First-principles data

| crystal | symmetry | system | lab value | functional | remark | result |
|---|---|---|---|---|---|---|
| methylated amorphous SiO2 (a model of SiOCH), with 2.8 Si-CH3 and 1.4 OH per nm² | - | reaction O-H* + SiH3(nBu) → O-SiH2(nBu)* + H2 (SiH3(nBu) = butylsilane), 1.45 nm² cell, gas at 10 Pa | - | transition-state theory on r²SCAN+rVV10 | this method missed its lab check on sticking probabilities; one patch of a glass that a learned potential made; the slab may have a lower form | log10 of net reaction events per site per second at 150 °C, disregarding competing reactions -12.9; log10 of net reaction events per site per second at 250 °C, disregarding competing reactions -10.7; log10 of net reaction events per site per second at 350 °C, disregarding competing reactions -9.3; log10 of net reaction events per site per second at 450 °C, disregarding competing reactions -8.2 |
| gas-phase reaction AsH2(NHtBu) → AsH + tBuNH2 | - | - | - | transition-state theory on r²SCAN-D4//PBE0-D3(BJ) | not checked against measurements; the products need a change of spin | log10 k_uni (s⁻¹) in the high-pressure limit at 200 °C -5.7; log10 k_uni (s⁻¹) in the high-pressure limit at 300 °C -2.4; log10 k_uni (s⁻¹) in the high-pressure limit at 400 °C 0.0 |
| gas-phase AlCl⁺ production via e⁻ + Al(CF₃)Cl → AlCl⁺ + CF₃ + 2e⁻ | - | - | - | B2GP-PLYP-D3(BJ)//ωB97X-D3(BJ) | not checked against measurements | thermodynamic energy threshold E_thr at 0 K 10.38 eV |
| tetragonal SrTiO₃ | I4/mcm | copper at the titanium position, charge -1, spin 1, about C1 symmetry, nucleus: Ti with 6 O at 1.87 to 2.04 Å, 3.85 Å from the atom with the most spin, mean of 3 alike | - | HSE06 hybrid DFT | not checked against measurements; some of the distortion may be the host's own | ⁴⁷Ti quadrupolar coupling constant 3.36 MHz; η_EFG 0.31 |
| rock salt Al0.75Sc0.25N with In on 16.7% of the cation sites | - | stress-free, one quasi-random Al28Sc12In8N48 cell | - | r2SCAN meta-GGA | the same calculation in r2SCAN+rVV10 missed its lab check | energy relative to the wurtzite phase 284.8 meV per formula unit |
| hydroxylated monoclinic HfO₂(1̄11) surface (2.3 terminal OH/nm², 2.3 bridging OH/nm²) | - | C atom (in C9H21O3Ti; bonded to 3 H and C; one of 6 alike) of the adsorbed product of the step O-H* + Ti(OiPr)4 → O-Ti(OiPr)3* + iPrOH, 0.76 nm⁻² coverage | - | PBEsol ΔSCF on r²SCAN+rVV10 geometries | its lab check passed, but had no case like this; the product may have lower forms | C 1s XPS binding energy referred to the vacuum level of the surface before adsorption and calibrated to a single measured peak 289.78 eV |
| intermetallic Cu₃Al | Pmmn | anti-site disordering, long-range order parameter S = 0.75, with 1 fully ordered and 0 fully disordered | - | r²SCAN on PBEsol geometries | - | Fermi-level DOS per atom 0.31 states/(eV atom); ΔE per atom with respect to the ideal crystal 0.031 eV atom⁻¹ |
| gaseous CoOCl2⁺ | - | rearranged, cation of: dichlorooxocobalt | - | ωB97M-V//ωB97X-D3(BJ) | - | ground-state multiplicity 5 |
| interstitial Mo in amorphous W₃₉Si₂₃N₃₈ | - | largest-void insertion with ionic relaxation, mean of the per-site values | - | PBEsol on r²SCAN geometries | the same calculation in r2SCAN missed its lab check; a learned potential made the glass; the glass settled further at some sites; single hops understate the barrier to diffusion | lowest single-hop migration barrier 2.06 eV; insertion energy at the transition state of the easiest hop, with respect to bulk Mo 1.83 eV |
| Al on Ti's site in a stack of amorphous HfO₂ between Ti₃AlC(001) electrodes | - | in the terminating plane of the electrode at interface 1, site with 4 Al, 1 C and 1 O bonded neighbors, sheet density 7.2×10¹³ cm⁻² | - | DFT (PBEsol) | one site in one model | Q_Bader(Al) 1.34 e |
| tantalum silicide Ta₂Si | I4/mcm | randomly distributed Ta vacancies, concentration 9% on the tantalum sublattice, 6.2 per 100 sites overall, frozen ions, orientationally averaged | - | LDA + Kubo-Greenwood on PBEsol geometries | not checked against measurements; spin-orbit coupling, which is left out, would probably raise it | residual electrical resistivity 129 μΩ cm; residual resistivity per unit defect concentration 21 μΩ cm per % of sites |
| near-interface oxygen vacancy at Al₂O₃/4H-SiC(0001) | - | 0.8 Å into the amorphous Al2O3 from interface 1, the Si face, (0001), of 4H-SiC against Al2O3, at a site bonded to 1 Al + 1 Si | - | r2SCAN meta-GGA | one site in one model; a metastable level in HSE06; a lower structure may be missing; the same calculation in HSE06 missed its lab check | thermodynamic charge-state transition energy (+2/+1) measured from the valence band top of 4H-SiC 0.66 eV |
| cyclopentadienyl on CoSi₂(110) with mixed Co–Si termination | - | slab cell with a surface area of 1.21 nm² | - | rev-vdW-DF2 | - | work function at a coverage of 0.8 per nm² 4.42 eV; layer-averaged Bader charge of the adsorbates at a surface density of 0.8 nm⁻² -1.99 e; work function at a coverage of 1.6 per nm² 3.88 eV; layer-averaged Bader charge of the adsorbates at a surface density of 1.6 nm⁻² -1.64 e; work function at a coverage of 2.5 per nm² 3.47 eV; layer-averaged Bader charge of the adsorbates at a surface density of 2.5 nm⁻² -1.76 e |
| gallium nitride GaN | P6₃mc | S solute atom at an N lattice site near the I2 SF on (0001), defect charge of +1 | - | r2SCAN meta-GGA | not checked against measurements | dopant segregation energy at the site closest to the fault plane, taken from the side of the polar fault with the lower dopant energy, negative values meaning segregation is favored 0.013 eV; dopant segregation energy at the most favorable site near the fault, taken from the side of the polar fault with the lower dopant energy, negative values meaning segregation is favored -0.017 eV |
| the first intermediate in the aqueous cleavage of the Zr-O bond of Zr(OH)3-OZr(OH)3 (a cluster model of ZrO2) by HF2⁻ with NH4⁺ | - | 3 further explicit waters, etchant at 1 mol/L, its parts already together, a path on which the metal first binds the new group; at this point: with the bond whole and a new group other than water on the metal | - | B3LYP-D4/C-PCM | - | Zr–O_LG distance (LG: leaving group) 1.995 Å; Zr–F bond distance (new bond) 2.049 Å; angle between the newly formed bond and the leaving-group bond 93 degrees |
| atomic H adsorbed on GaAs(100)-(2×2), ending in As dimers with one H each | - | coverage 0.78 per nm² | - | r²SCAN+rVV10 | at best metastable, as a reacted form is lower in r2SCAN+rVV10; a bond of the surface opens | total Bader charge summed over the adsorbate atoms, net of nuclear charge -0.20 e; VL shift upon adsorption 0.00 eV; absolute net spin population of the adsorbate from Hirshfeld analysis 0.02 μ_B |
| F–Ba pair (neutral atoms, isolated) | - | unrestricted formalism, lowest electronic state obtained | - | scalar-relativistic r²SCAN | - | net unpaired electron count at an internuclear distance of 1.1 Å 1; net unpaired electron count at an internuclear distance of 1.2 Å 1; net unpaired electron count at an internuclear distance of 1.3 Å 1; net unpaired electron count at an internuclear distance of 1.4 Å 1; net unpaired electron count at an internuclear distance of 1.5 Å 1; net unpaired electron count at an internuclear distance of 1.6 Å 1 |
| (Mg, W)-codoped t-ZrO₂ (P42/nmc) with dopants on 3.12% and 3.12% of cation sites, respectively | - | cell and ions relaxed to zero stress, single Zr₃₀MgWO₆₄ SQS cell | - | r²SCAN+rVV10 | - | effective CN of O 3.2; average bond length of O 2.127 Å |
| the gas-phase insertion HfI4 + SiCl2 → Hf(SiCl2I)I3 | - | - | - | PBE0-D3(BJ)//ωB97X-D3(BJ) | the same calculation in ωB97M-V missed its lab check on transition metals' reaction enthalpies; the bond is only partly broken in the product | molar reaction enthalpy ΔrH at T = 298 K -76.4 kJ/mol |
| pristine Co(0001) | - | tetrakis(dimethylamido)hafnium adsorbed on a full inhibitor layer of acetic acid (bound by AcOH → C2H3O2* + ½ H2; 6.8 per nm²), less one molecule per cell,, in-plane cell area 1.47 nm² | - | optB88-vdW//r²SCAN+rVV10 | not checked against measurements; the inhibitors move aside, over an unknown barrier | molecular adsorption energy (negative if bound) -0.99 eV |
| W_Ga+F near the a-SiO₂/a-InGaZnO₄ interface (model 2) | - | 2.5 Å into the a-InGaZnO₄ from interface 1 | - | TASK | one site in one model; the glass itself may hold the carrier; includes a wider rearrangement of the stack; the same calculation in HSE06 missed its lab check | (+2/+1) charge transition level above the VBM of amorphous InGaZnO₄ 1.98 eV |
| Si | - | substitutional germanium, neutral charge state, defect density 1×10²⁰ cm⁻³ | - | PBEsol (partly with r²SCAN force constants) + T-matrix and Boltzmann transport | the same calculation in r2SCAN missed its lab check | phonon thermal conductivity at 200 K 132 W m-1 K-1; phonon thermal conductivity at 400 K 63.5 W m-1 K-1; phonon thermal conductivity at 600 K 42.2 W m-1 K-1 |
| step [SiH₂(BH₃)(SiH₂OH)]⁻ + HF → [SiH₃(BH₃)]⁻ + SiH₂F(OH) in aqueous medium | - | 1 molar in pure water, molecules treated as undissociated, explicit solvent omitted | - | LC-ωPBE-D3(BJ)/SMD//B3LYP-D4 | ωB97M-V favors borates' fluorination far too much, to judge by measurements; the continuum hydrates HF too weakly; continuum solvation is poor at so high a charge | change in Gibbs energy on reaction at 25 °C -133.6 kJ/mol |
| oxygen vacancy near the a-HfO₂/a-InGaZn₄O₇ interface | - | 1.0 Å into the amorphous HfO2 from interface 1, total charge 0, reaction: the O vacancy + H2 → 2 H on its cations | - | r²SCAN+rVV10 | one path at one site in one model; not checked against measurements | forward activation energy 0.07 eV; reverse reaction barrier 1.54 eV; reaction energy, ΔE -1.47 eV |
| gallium phosphide GaP | - | nitrogen at the phosphorus position | GaP (F-43m): defect level below the conduction band 0.01 eV (for N, isoelectronic trap (acceptor-like), N on P site), defect level below the conduction band 0.01 eV (for N, isoelectronic acceptor, N on P site) | HSE06 hybrid DFT | a charge may not be stable | (-1/0) CTL above the VBM 2.15 eV; (-1/0) CTL below the CBM 0.11 eV |
| removal of one iodine atom from an isolated InHI₂ molecule to leave InHI | - | - | - | CCSD(T)//ωB97X-D3(BJ) | not checked against measurements | BDE at 0 K 2.77 eV |
| gaseous Rh(OAc) | - | name: (acetato)rhodium | - | ωB97M-V//ωB97X-D3(BJ) | not checked against measurements | vertical ionization potential 8.58 eV; adiabatic ionisation energy 7.90 eV; vertical electron affinity 0.69 eV |
| Si (Fd-3m) doped with 0.463 at.% substitutional Al (2.3×10²⁰ cm⁻³) | - | non-SOC calculation, ordered array of neutral impurities, host at its undoped r2SCAN lattice constants | - | LAK on r²SCAN geometries | not checked against measurements | EV − EF 0.107 eV; depth of EF below the CB edge 1.205 eV |
| beta-Si₃N₄ | - | mercury at the silicon position, charge-state-specific ground-state geometry | - | r2SCAN meta-GGA | not checked against measurements | (-1/0) CTL above the VBM 0.43 eV; shift per unit pressure of the (0/-1) defect level measured from the valence band edge, ET − EV 0 meV/GPa; pressure coefficient of EC − ε(0/-1) 15 meV/GPa |
| fluorosilicate glass (SiOF) with 7% F (modelled as Si36F8O68) | - | one H2O molecule, at one cell's lowest site, centred 2.64 Å from the nearest atom of the undisturbed glass, closest contact H to O 1.91 Å, at rest | - | r²SCAN+rVV10 | the glass is a bond-switching model | highest harmonic vibrational wavenumber of the guest in the rigid glass 3830 cm⁻¹; 2nd highest harmonic frequency from the guest-only partial Hessian 3710 cm⁻¹; harmonic wavenumber ν̃ of the 3rd highest guest mode in a rigid glass matrix 1610 cm⁻¹; 4th highest harmonic frequency of the guest (host atoms fixed) 540 cm⁻¹; 5th highest harmonic frequency of the guest (host atoms fixed) 390 cm⁻¹; 6th highest harmonic frequency of the guest (host atoms fixed) 370 cm⁻¹ |
| the reaction Al(C2H5)(acac)* → Al(C2H5)* + acac* on Al/Sc-terminated Al3Sc(111) | - | acac: acetylacetonate | - | harmonic transition-state theory on RPBE//rev-vdW-DF2 | the saddle has no imaginary mode on a rigid slab | log10 of the forward rate coefficient in s⁻¹ at 200 °C 7.3; log10 of the forward rate coefficient in s⁻¹ at 300 °C 8.4; log10 of the forward rate coefficient in s⁻¹ at 400 °C 9.1; log10(k_rev/s⁻¹) at 300 °C, per site at unit coverages 4.3 |
| SiGe (space group F-43m) doped with 3.7×10²⁰ cm⁻³ Tl occupying 1.56% of the Ge sublattice | - | neutral dopants arranged periodically in an ordered alloy, fixed undoped r2SCAN cell, without spin-orbit interaction | - | LAK on r²SCAN geometries | the same calculation in HSE06 missed its lab check | calculated band gap change of the undoped host at the same hole concentration in a jellium background 0.007 eV; conductivity effective mass of the undoped host with an equal hole concentration in jellium 0.314 m0; ħω_p (unscreened, undoped host with jellium background, equal hole density) 1.27 eV |